DFT results

compound; space group; functional; imaginary part of the interband dielectric function at 0.5 eV; imaginary part of the interband dielectric function at 0.75 eV; imaginary part of the interband dielectric function at 1 eV; imaginary part of the interband dielectric function at 1.25 eV; imaginary part of the interband dielectric function at 1.5 eV; imaginary part of the interband dielectric function at 2 eV
Sn2Sc; Cmmm; r2SCAN meta-GGA; 65; 64; 45; 29; 27; 26